Calculated properties

Substitutional O on the N site (site 1 of 2) in beta-Sn3N4 (substitution level 1/16) was studied in GGA-PBE (remark: doubtful), where its net spin moment of the cell equals 0.002 μB and its largest spin moment on one atom equals 0.000 μB. Within GGA-PBEsol, a neutral Cd vacancy in wurtzite CdS (P63mc) (36-atom cell) (remark: doubtful: the moment doesn't fit the electron count, so bands are partly filled on this k-mesh) is found to have a net spin moment of the cell of 0.501 μB and a largest spin moment on one atom of 0.062 μB.